First-principles data

Compound  Symmetry  System  Functional  Remark  Computed band gap [eV]
(001) GdLuO$_{3}$ surface  #62  film thickness 5.6 Å  DFT-HSE06  -  4.14
Ti2S2SeTe  Pm  -  rVV10  -  0.00
In2B2As3Sb  Cm  (010) surface, 5.6 Å film  DFT-HSE06  doubtful  0.22
(010) AgSbSe surface  #62  film thickness 10.7 Å  DFT-HSE06  -  0.00
(100) TaW$_{5}$ surface  #12  film thickness 19.0 Å  DFT-r2SCAN  -  0.00
TaMoS2Se2  Pmc21  sheet, 2 layers  HSE06+D3(BJ)  -  0.00
CaB2C2  I4/mcm  (100) surface, 8.0 Å film  revTPSS  -  1.67
Cd$_{2}$Zn$_{2}$S$_{3}$Se  #160  -  HISS  -  2.62
Ti$_{2}$Nb$_{3}$Ru$_{5}$  -  slab cut parallel to the (100) plane, slab thickness ca. 13 Å, Miller indices {211} in the underlying cubic lattice, Ni substitution at the outermost Ru positions  HISS  -  0.00
LiGaSTe  Cc  -  DFT-HSE06  -  3.03
(101) TaNb$_{4}$Ge$_{3}$ surface  #140  film thickness 9.1 Å  rev-vdW-DF2  -  0.00
(010) HfNb$_{2}$TiO$_{8}$ surface  #44  film thickness 10.1 Å  DFT-HSE06  -  0.00